{"compound": "orthorhombic Au1 La2", "space_group": "Pnma, No. 62", "system": "(101) facet, top layer La, then Au", "method": "DFT (r2SCAN)", "outer atoms move out from slab middle (La) [Å]": -0.34}
{"compound": "monoclinic HfO₂", "system": "substitutional Y on the Hf site adjacent to substitutional Si on the Hf site", "method": "hybrid DFT (HSE06)", "remark": "the host may rearrange around Y_Hf(+1)", "binding energy (positive if they attract) (Si_Hf(+1) + Y_Hf(+1) → Si_Hf–Y_Hf(+2)) [eV]": 0.56}
{"compound": "tetragonal spinel Mn₂TiO₄", "system": "(110) facet, top layer half a plane of Mn, then O", "method": "r2SCAN+U", "moment within spheres of topmost atoms (Mn) [μB]": 3.93}
{"compound": "monoclinic ordered TiGe₀.₂₅Si₀.₇₅", "space_group": "P2₁/m, No. 11", "system": "(001) facet, top layer Ti, then Ge", "method": "DFT (r2SCAN)", "work function [eV]": 3.00}
{"compound": "cubic Bi12 Ge1 O20", "space_group": "I23, No. 197", "system": "substitutional N on the O site, 8c site at fractional coordinates (0.3, 0.3, 0.3), growth optimized for forming this defect", "method": "r2SCAN with HSE06 band edges", "remark": "further charges may be stable", "formation energy with Fermi level at valence band top (charge +3) [eV]": -0.43, "formation energy with Fermi level at valence band top (charge +2) [eV]": 0.83, "formation energy with Fermi level at valence band top (charge +1) [eV]": 2.67, "formation energy with Fermi level at valence band top (charge 0) [eV]": 3.51, "formation energy with Fermi level at valence band top (charge -1) [eV]": 4.57}
{"compound": "HfTi2Ni4Sb4", "space_group": "I-42m", "system": "(101) surface, ending in Sb over Ni and, on the other side, ending in Ni over TiSb", "method": "DFT (r2SCAN)", "mean surface energy [J/m²]": 1.62, "mean tensile surface stress averaged over directions [N/m]": 1.1}
{"compound": "orthorhombic Be1 Cd1 Se2", "space_group": "Pna2₁, No. 33", "system": "substitutional Li on the Cd site", "method": "r2SCAN with HSE06 band edges", "remark": "further charges may be stable", "transition level above valence band (0/-1) [eV]": 0.29, "transition level below conduction band (0/-1) [eV]": 2.52}
{"compound": "MgZnSe2", "space_group": "Pmn21", "system": "Se on Zn's site, in the growth that favours it most", "method": "r2SCAN+rVV10 with HSE06 band edges", "formation energy with Fermi level in mid gap [eV]": 1.81}
{"compound": "orthorhombic B4 Nb3", "space_group": "Immm, No. 71", "system": "single aluminum impurity atom", "method": "DFT (r2SCAN)", "remark": "it replaces Nb; with a chemical potential of -1.2 eV for the replaced atom", "heat of solution from its element [eV]": 0.71}
{"compound": "smithsonite (ZnCO3)", "space_group": "R-3c", "system": "S on O's site", "method": "r2SCAN with HSE06 band edges", "remark": "further charges may be stable", "zero phonon line (electron capture at charge +1) [eV]": 4.57, "relaxation energy (electron capture at charge +1) [eV]": 0.80, "mean phonon energy (electron capture at charge +1) [meV]": 90, "lower bound on the Huang Rhys factor (electron capture at charge +1)": 8.9, "classical barrier to nonradiative capture (electron capture at charge +1) [eV]": 4.41, "emission peak if radiative (electron capture at charge +1) [eV]": 3.77}
{"compound": "orthorhombic Ba2 Si1", "space_group": "Pnma, No. 62", "system": "substitutional K on the Ba site, 4c site (0.02, 0.25, 0.17)", "method": "r2SCAN with HSE06 band edges", "transition level above valence band (0/-1) [eV]": 0.01, "transition level below conduction band (0/-1) [eV]": 0.30}
{"compound": "Zn2GaPN4", "space_group": "I-4", "system": "Li on Zn's site, site 2c at 0 0.5 0.25", "method": "hybrid DFT (HSE06)", "remark": "further charges may be stable", "transition level above valence band (0/-1) [eV]": 0.39, "transition level below conduction band (0/-1) [eV]": 3.49}
{"compound": "hexagonal Al1 Sb3 Zr5", "space_group": "P6₃/mcm, No. 193", "system": "(10-11) facet, top layer half a plane of Al, then Zr", "method": "DFT (r2SCAN)", "surface energy [J/m2]": 1.53}
{"compound": "hexagonal Te1 Zn1", "space_group": "P6₄22, No. 181", "system": "(10-11) facet, top layer half a plane of Zn, then Zn and Te, from the bulk band edges", "method": "hybrid DFT (HSE06)", "electron affinity [eV]": 3.95, "observed": "Te1 Zn1 (cubic, F-43m): electron affinity 3.5 eV"}
{"compound": "AsSe2", "space_group": "C2/m", "system": "(110) surface, ending in As over AsSe, from the bulk band edges", "method": "r2SCAN+rVV10", "ionization energy [eV]": 4.96}
{"compound": "monoclinic As3 P1 Sn2 Zn2", "space_group": "C2, No. 5", "system": "(110) facet, top layer half a plane of As, then Zn and, on the other side, top layer half a plane of As, then Zn, As and Sn", "method": "r2SCAN+rVV10", "mean surface energy [J/m²]": 0.92, "mean tensile surface stress averaged over directions [N/m]": 1.6}
{"compound": "TbCd2", "space_group": "P6/mmm", "system": "Cd and Tb on each other's sites, charge: 0", "method": "DFT (r2SCAN)", "energy to exchange two nearby atoms [eV]": 1.62}
{"compound": "monoclinic As1 In3 P2", "space_group": "Cc, No. 9", "system": "substitutional O on the P site, 4a site, fractional coordinates 0.38, 0.42, 0.13, growth limit where the defect forms most readily", "method": "r2SCAN+rVV10 with HSE06 band edges", "formation energy with Fermi level at valence band top (charge +1) [eV]": 0.89, "formation energy with Fermi level at valence band top (charge 0) [eV]": 1.87, "formation energy with Fermi level at valence band top (charge -1) [eV]": 3.14}
{"compound": "BiSbTe3", "space_group": "R3m", "system": "Te vacancy, site 3a at 0 0 0.82, in the growth that favours it most", "method": "r2SCAN+rVV10 with HSE06 band edges", "remark": "further charges may be stable", "formation energy with Fermi level in mid gap [eV]": 1.21}
{"compound": "rhombohedral B₄C", "system": "substitutional Si on the C site, 3a site, fractional coordinates 0, 0, 0, growth limit where the defect forms most readily", "method": "r2SCAN with HSE06 band edges", "remark": "further charges may be stable", "formation energy with Fermi level at valence band top (charge +1) [eV]": -0.35, "formation energy with Fermi level at valence band top (charge 0) [eV]": 0.56}
{"compound": "monoclinic B3 Nd1 O6", "space_group": "C2/c, No. 15", "system": "substitutional Zr on the Nd site, at the defect's most favorable μ limit", "method": "r2SCAN with HSE06 band edges", "formation energy with Fermi level in mid gap [eV]": 1.31}
{"compound": "AgGaTeSe", "space_group": "Cc", "system": "Si on Ga's site", "method": "r2SCAN+rVV10 with HSE06 band edges", "remark": "further charges may be stable", "transition level above valence band (+1/-1) [eV]": 1.19, "transition level below conduction band (+1/-1) [eV]": 0.10}
{"compound": "Sr2N", "space_group": "R-3m", "system": "(10-110) surface, ending in Sr over N", "method": "r2SCAN+rVV10", "outer atoms move out from slab middle (Sr) [Å]": -0.11}
{"compound": "ZnSeO3", "space_group": "C2/m", "method": "r2SCAN+rVV10", "layer electron affinity [eV]": 1.43, "layer thickness between outermost nuclei [Å]": 3.80, "layer spacing in the crystal [Å]": 6.34, "shortest contact between layers [Å]": 3.40}